Simulation summary

HSE06 on r²SCAN geometries predicts that an O atom (bonded to 4 Zn; 3.00 Å from the defect) at an O vacancy holding one H (charge +1; as H on metal; the missing O was bonded to 1 In and 4 Zn; nearest metals Zn at 1.8 Å, Zn at 2.2 Å, In at 2.2 Å, Zn at 2.6 Å and Zn at 2.7 Å) in amorphous indium zinc oxide with an atomic In:Zn ratio of 1:5 (remark: such values missed their lab check; a learned potential made the glass) has a NQCC C_Q for ¹⁷O of 3.34 MHz.